First-principles data

[PBE0-D3(BJ)//ωB97X-D3(BJ)] gaseous InClI, name: chloroiodoindium (remark: not checked against measurements; probably a little low, as the bonds to iodine come out too short): vertical electron affinity = 2.57 eV, anion vertical electron detachment energy (VEDE) = 3.45 eV
[ωB97M-V//ωB97X-D3(BJ)] gaseous VBr3, name: vanadium tribromide (remark: not checked against measurements): vertical electron affinity = 2.85 eV, adiabatic EA = 3.33 eV, anion vertical electron detachment energy (VEDE) = 3.76 eV
[B2GP-PLYP-D3(BJ)//ωB97X-D3(BJ)] gaseous Co(SiH3), name: (silyl)cobalt (remark: not checked against measurements; the double hybrid and the other functionals disagree; an electronic state is unsure): vertical electron affinity = -0.06 eV
[r²SCAN-D4//ωB97X-D3(BJ)] gaseous ScI, name: scandium monoiodide (remark: not checked against measurements; a ground state's spin is unsure; probably a little low, as the bonds to iodine come out too short): vertical electron affinity = 1.02 eV
[B2GP-PLYP-D3(BJ)//ωB97X-D3(BJ)] gaseous TaH, name: tantalum monohydride (remark: not checked against measurements; a ground state's spin is unsure): vertical electron affinity = 0.60 eV, adiabatic EA = 0.65 eV
[r²SCAN-D4//ωB97X-D3(BJ)] gaseous Ni(MeCp), name: (methylcyclopentadienyl)nickel (remark: not checked against measurements): vertical electron affinity = 0.90 eV
[ωB97M-V//ωB97X-D3(BJ)] gaseous WO2I2, name: diiododioxotungsten (remark: not checked against measurements; probably a little low, as the bonds to iodine come out too short): vertical electron affinity = 2.18 eV, anion vertical electron detachment energy (VEDE) = 3.04 eV
[B2GP-PLYP-D3(BJ)//ωB97X-D3(BJ)] gaseous NbI5, name: niobium pentaiodide (remark: not checked against measurements; probably a little low, as the bonds to iodine come out too short): vertical electron affinity = 2.89 eV, anion vertical electron detachment energy (VEDE) = 3.06 eV
[PBE0-D3(BJ)//ωB97X-D3(BJ)] gaseous CuH(hfac), name: (hexafluoroacetylacetonato)hydridocopper (remark: not checked against measurements; the double hybrid and the other functionals disagree): vertical electron affinity = 2.32 eV, adiabatic EA = 2.77 eV, anion vertical electron detachment energy (VEDE) = 3.44 eV
[CCSD(T)//ωB97X-D3(BJ)] gaseous SiFCl, name: chlorofluorosilylene (remark: not checked against measurements): vertical electron affinity = 0.51 eV, anion vertical electron detachment energy (VEDE) = 0.98 eV
[PBE0-D3(BJ)//ωB97X-D3(BJ)] gaseous CrOF4, name: tetrafluorooxochromium (remark: not checked against measurements): vertical electron affinity = 5.15 eV, adiabatic EA = 5.49 eV, anion vertical electron detachment energy (VEDE) = 5.86 eV
[CCSD(T)//ωB97X-D3(BJ)] gaseous Ru(CO)(NH3), name: ammine(carbonyl)ruthenium (remark: not checked against measurements; spin-contaminated): vertical electron affinity = 0.78 eV, adiabatic EA = 0.92 eV, anion vertical electron detachment energy (VEDE) = 0.92 eV
[PBE0-D3(BJ)//ωB97X-D3(BJ)] gaseous TiI2, name: titanium diiodide (remark: not checked against measurements; probably a little low, as the bonds to iodine come out too short): vertical electron affinity = 1.53 eV
[ωB97M-V//ωB97X-D3(BJ)] gaseous CrOCl3, name: trichlorooxochromium (remark: not checked against measurements; unsure, as CCSD(T) disagrees): vertical electron affinity = 4.12 eV, adiabatic EA = 4.62 eV
[B2GP-PLYP-D3(BJ)//ωB97X-D3(BJ)] gaseous Ni(MeCp)F, name: fluoro(methylcyclopentadienyl)nickel (remark: not checked against measurements; the double hybrid and the other functionals disagree): vertical electron affinity = 1.56 eV, adiabatic EA = 1.81 eV, anion vertical electron detachment energy (VEDE) = 2.44 eV
[ωB97M-V//ωB97X-D3(BJ)] gaseous FeI(CO)3, name: tricarbonyliodoiron (remark: not checked against measurements; a ground state's spin is unsure; spin-contaminated; probably a little low, as the bonds to iodine come out too short): vertical electron affinity = 1.35 eV
[CCSD(T)//ωB97X-D3(BJ)] gaseous IrI4, name: iridium tetraiodide (remark: not checked against measurements; probably a little low, as the bonds to iodine come out too short): vertical electron affinity = 3.37 eV
[CCSD(T)//ωB97X-D3(BJ)] gaseous SnMe2I, name: iododimethyltin (remark: not checked against measurements; probably a little low, as the bonds to iodine come out too short): vertical electron affinity = 1.74 eV, anion vertical electron detachment energy (VEDE) = 2.88 eV
[ωB97M-V//ωB97X-D3(BJ)] gaseous CuH(acac), name: (acetylacetonato)hydridocopper (remark: not checked against measurements; the double hybrid and the other functionals disagree): vertical electron affinity = 1.43 eV, adiabatic EA = 1.95 eV, anion vertical electron detachment energy (VEDE) = 2.55 eV
[ωB97M-V//ωB97X-D3(BJ)] gaseous MoCl5(NHMe2), name: pentachloro(dimethylamine)molybdenum (remark: not checked against measurements): vertical electron affinity = 3.70 eV
[ωB97M-V//ωB97X-D3(BJ)] gaseous MoCl4(OEt), name: tetrachloro(ethoxo)molybdenum (remark: not checked against measurements): vertical electron affinity = 3.21 eV, adiabatic EA = 3.77 eV, anion vertical electron detachment energy (VEDE) = 4.10 eV
[r²SCAN-D4//ωB97X-D3(BJ)] gaseous AlFI2, name: fluorodiiodoaluminium (remark: not checked against measurements): vertical electron affinity = 0.36 eV, adiabatic EA = 1.68 eV, anion vertical electron detachment energy (VEDE) = 2.66 eV
[B2GP-PLYP-D3(BJ)//ωB97X-D3(BJ)] gaseous LaCp, name: (cyclopentadienyl)lanthanum (remark: not checked against measurements; a ground state's spin is unsure; spin-contaminated): vertical electron affinity = 0.52 eV, adiabatic EA = 0.55 eV
[ωB97M-V//ωB97X-D3(BJ)] gaseous Si(O)H2, name: dihydridooxosilicon (remark: not checked against measurements): vertical electron affinity = 0.26 eV, adiabatic EA = 0.73 eV, anion vertical electron detachment energy (VEDE) = 1.51 eV
[CCSD(T)//ωB97X-D3(BJ)] gaseous CoCl(OH), name: chloro(hydroxo)cobalt (remark: not checked against measurements; spin-contaminated): vertical electron affinity = 1.71 eV, adiabatic EA = 1.86 eV, anion vertical electron detachment energy (VEDE) = 2.12 eV
[r²SCAN-D4//ωB97X-D3(BJ)] gaseous CrS2, name: chromium disulfide (remark: not checked against measurements; the double hybrid and the other functionals disagree): vertical electron affinity = 2.90 eV, adiabatic EA = 3.10 eV
[B2GP-PLYP-D3(BJ)//ωB97X-D3(BJ)] gaseous Ta(NEt)I3, name: (ethylimido)triiodotantalum (remark: not checked against measurements; probably a little low, as the bonds to iodine come out too short): vertical electron affinity = 1.11 eV, anion vertical electron detachment energy (VEDE) = 1.63 eV
[CCSD(T)//ωB97X-D3(BJ)] gaseous RhClBr2, name: dibromochlororhodium (remark: not checked against measurements; a ground state's spin is unsure; spin-contaminated): vertical electron affinity = 2.93 eV
[r²SCAN-D4//ωB97X-D3(BJ)] gaseous LuI2, name: lutetium diiodide (remark: not checked against measurements; probably a little low, as the bonds to iodine come out too short): vertical electron affinity = 1.46 eV, anion vertical electron detachment energy (VEDE) = 1.70 eV
[r²SCAN-D4//ωB97X-D3(BJ)] gaseous Co(SiCl3)(CO)3, name: tricarbonyl(trichlorosilyl)cobalt (remark: not checked against measurements): vertical electron affinity = 1.31 eV
[B2GP-PLYP-D3(BJ)//ωB97X-D3(BJ)] gaseous SbI, name: antimony monoiodide (remark: not checked against measurements; probably a little low, as the bonds to iodine come out too short): vertical electron affinity = 1.45 eV, anion vertical electron detachment energy (VEDE) = 1.59 eV
[B2GP-PLYP-D3(BJ)//ωB97X-D3(BJ)] gaseous CoF2, name: cobalt difluoride (remark: not checked against measurements; spin-contaminated): vertical electron affinity = 1.63 eV, adiabatic EA = 1.67 eV, anion vertical electron detachment energy (VEDE) = 1.77 eV